Simulation summary

TaLaAs in P4/nmm | DFT-r2SCAN (remark: doubtful) | density of states within about 0.2 eV of the Fermi level: 0.802 states/eV per atom
Al3Ru2 in I4/mmm, +2% strain applied along the [100] axis | r2SCAN-L | density of states within about 0.2 eV of the Fermi level: 0.264 states/eV per atom | energy relative to the unstrained cell: 4.249 meV/atom | uniaxial stress, positive in tension: 4.804 GPa